{"formula": "WNiB", "sg": "P-62m", "xc": "r2SCAN meta-GGA", "formation energy per atom [eV per atom]": -0.28}
{"formula": "ZrTc2", "sg": "P63/mmc", "xc": "r2SCAN meta-GGA", "G-modulus [GPa]": 33.8, "modulus of elasticity in tension [GPa]": 96.7}